DFT results

reconstructed fluorinated monoclinic HfO2(-111) surface bearing F, after adsorption of 3.1 HF/nm², reaction HF(g) → HF(surface, split or whole), 1.31 nm² cell | RPBE//r2SCAN+rVV10 (remark: not checked against measurements; a rebuilt layer, which a real surface needn't reach) | mean ΔE_rxn from zero up to this coverage -0.94 eV | mean energy change of the reaction on going from 1.5 nm⁻² to this coverage -0.88 eV